First-principles data

Calculations on TiSn<sub>2</sub>S<sub>4</sub>Te<sub>2</sub> [Cm] with HSE06+D3(BJ) (remark: doubtful: the cell and its end members may not have kept one structure) yield an energy of mixing from Ti3S4Te2 and Sn3S4Te2 in the C2/m structure of 46.88 meV/atom.